Computed values

Task: estimate the WC result for Mn3Cd2O8 [C2/m].
Answer: formation energy per atom -1.8 eV per atom

Q: What does r2SCAN meta-GGA give for Ge3Sb4 [Fd-3m]?
A: The formation energy per atom is 0.4 eV per atom.

Task: estimate the DFT-LDA result for Ti2LaNaO6 [P4/mmm] (remark: doubtful: it includes the strain energy of another functional's geometry).
Answer: formation energy per atom -3.4 eV per atom

Task: estimate the DFT (PBEsol) result for Ga2In2AsSb3 [R3m] (remark: doubtful: it includes the strain energy of another functional's geometry).
Answer: formation energy per atom -0.1 eV per atom

Task: estimate the SevenNet-0 (machine-learned potential) result for Ni3PdGe4 [Pm].
Answer: formation energy per atom -0.3 eV per atom

Task: estimate the AM05 result for ordered SnS1.25Se0.75 [R3m] (remark: doubtful: it includes the strain energy of another functional's geometry).
Answer: formation energy per atom -0.4 eV per atom

In experiments on BaN2 (C2/c), the formation enthalpy is -172 kJ/mol, or -0.594 eV/atom.
Task: estimate the PBEsol+D3(BJ) result for BaN2 [I4/mmm].
Answer: formation energy per atom -0.7 eV per atom

Task: estimate the DFT (PBE) result for Hg4As [R-3m].
Answer: formation energy per atom 0.2 eV per atom

Q: What does DFT (PBE) give for ScLaO3 [I4/mcm] (remark: doubtful: it includes the strain energy of another functional's geometry)?
A: The formation energy per atom is -3.6 eV per atom.

Q: What does PET-MAD-S 1.6 (machine-learned potential) give for VTa2N3 [P-6m2]?
A: The formation energy per atom is -1.3 eV per atom.

Task: estimate the DFT (PBE) result for IrRuSi2 [Pmn21].
Answer: formation energy per atom -0.7 eV per atom

Task: estimate the revTPSS result for Ti2HfSiO8 [Pmm2] (remark: doubtful: it includes the strain energy of another functional's geometry).
Answer: formation energy per atom -3.0 eV per atom